{"compound": "Cl loss from adsorbed MoO2(NH)Cl2 to give MoO2(NH)Cl* and Cl* on β-Mo2N(001) with Mo/N termination", "method": "harmonic transition-state theory on RPBE//rev-vdW-DF2", "remark": "the program warned about an electronic state", "log10 of the reverse rate constant in s⁻¹ at 300 °C, per site at unit coverages": 5.0}
{"compound": "the reaction W(cyclo[CCHCHCHCH])(Cp)* → W(Cp)* + cyclo[CCHCHCHCH]* on W(110)", "method": "optB88-vdW//rev-vdW-DF2", "remark": "this method puts whole depositions too far uphill", "ΔE_r (each adsorbed species calculated separately) [eV]": 0.55}
{"compound": "a-Si3N4 surface bearing 4.3 NH2 groups and 4.3 NH groups per nm²", "system": "Mo(C6H6)2 adsorbed on a full inhibitor layer of acetic acid (bound by AcOH + NH2* → C2H3O2* + NH3; 4.3 per nm²), less one molecule per cell,, 1.16 nm² cell", "method": "transition-state theory on rev-vdW-DF2//r2SCAN+rVV10", "remark": "not checked against measurements; a structure isn't fully relaxed; one patch of a glass that a learned potential made; the slab has a lower form; with estimated vibrations", "Arrhenius activation energy for molecular desorption (250 °C) [eV]": 0.61, "log10(k_des/s⁻¹) for molecular desorption at 150 °C": 9.1, "log10(k_des/s⁻¹) for molecular desorption at 250 °C": 10.5, "log10(k_des/s⁻¹) for molecular desorption at 350 °C": 11.4}
{"compound": "monoclinic HfO2(010) between TiN(001) electrodes", "system": "added O atom (bonded to 5 Ti at 2.12 to 2.22 Å; in the electrode's outer plane) at O on N's site (in the electrode's outer plane) in a stack", "method": "LAK ΔSCF on r2SCAN geometries", "remark": "atoms' shifts narrowly missed their lab check; one small model of the interface; the stack has a lower, rebuilt form; the shift's zero is unsure by a few tenths of an eV", "oxygen 1s core-electron binding energy relative to its average between 3 and 5.5 Å from the metal in defect-free monoclinic HfO2(010) [eV]": -0.50}